Simulation summary

| compound | space group | system | theory | remark | result |
|---|---|---|---|---|---|
| ordered In0.75Al0.25As | P-43m, #215 | point defect Ti_i, atomically ordered alloy | r2SCAN+rVV10 | the spin is unsure; a lower state may be missing | local moment on the Ti atom (charge +1, in its PAW sphere) 1.88 μB |
| α-GeSe | Pnma | Ti on Ge's site | r2SCAN+rVV10 | the spin is unsure | local moment on the Ti atom (charge -2, in its PAW sphere) 1.27 μB |
| hexagonal La2O3 | P-3m1 | interstitial Ti | DFT (r2SCAN) | the spin is unsure; a lower state may be missing; this charge state isn't settled | local moment on the Ti atom (charge +2, in its PAW sphere) 1.45 μB; local moment on the Ti atom (charge +1, in its PAW sphere) 1.92 μB |